the reaction N2H4* → NH2NH* + H* on Mo(110) precovered with 7.1 NH per nm², 1.12 nm² cell by harmonic transition-state theory on optB88-vdW//rev-vdW-DF2 (remark: the same calculation in rev-vdW-DF2 missed its lab check on clean surfaces' barriers; the layer has a lower arrangement that the search missed; the layer rearranges into a higher form than its reference, and a lower one may exist; the search may have missed a lower arrangement of the layer; any barrier to entering the layer is left out) → log10 of the probability of reaction per impinging gas molecule at 300 °C, provided the layer does not block it -0.3